At the r2SCAN+rVV10 level, CsAuSeS2 (space group C2/c) shows a mean Bader basin volume (Cs) of 36.1 Å³, a mean Bader basin volume (Au) of 28.6 Å³, a mean Bader basin volume (Se) of 28.0 Å³ and a mean Bader basin volume (S) of 26.2 Å³.
According to r2SCAN+rVV10, K3La2AcTe6 (space group C2/m) has a nearest neighbours (La–Te) of 3.25 Å, a nearest neighbours (Ac–Te) of 3.32 Å and a nearest neighbours (K–Te) of 3.49 Å.